Computed values

Calculations on electrons in Ru2TiSi [Fm-3m] with r²SCAN + spin-orbit coupling (remark: The undoped crystal's own electrons and holes change the coefficient by 10 μV/K or more up to 10¹⁹ per cm³ at 300 K, up to 10²⁰ at 600 K and up to 10²⁰ at 900 K, and the second set's often at heavier doping and lower temperature too. Those values, of which some even have their sign reversed, hang on the gap, and on giving electrons and holes the same relaxation time. HSE06 gives these bands a gap of 0.71 eV) yield a Seebeck coefficient α for a doping density of 1e+18/cm³ at 600 K of 33 μV/K, a Seebeck coefficient α for a doping density of 1e+19/cm³ at 600 K of -26 μV/K, a Seebeck coefficient α for a doping density of 1e+20/cm³ at 600 K of -170 μV/K and a Seebeck coefficient α for a doping density of 1e+21/cm³ at 600 K of -63 μV/K.
Calculations on free holes in tetragonal BCu₂GaS₄ [No. 82] with r²SCAN + spin-orbit coupling yield a Seebeck coefficient α for a doping density of 1e+18/cm³ at 300 K of 629 μV/K, a Seebeck coefficient α for a doping density of 1e+19/cm³ at 300 K of 433 μV/K, a Seebeck coefficient α for a doping density of 1e+20/cm³ at 300 K of 250 μV/K and a Seebeck coefficient α for a doping density of 1e+21/cm³ at 300 K of 112 μV/K.